rhombohedral Sc2HfN2 (space group R-3m), Sc-site Y, 1 out of 14 by r2SCAN meta-GGA => D(E) averaged from about 0.4 eV below to about 0.4 eV above E_F 0.527 states/eV per atom
orthorhombic BiVO4(010) slab (space group Pbcn), 17.8 Å thick layer by GGA-PBEsol => EA 4.94 eV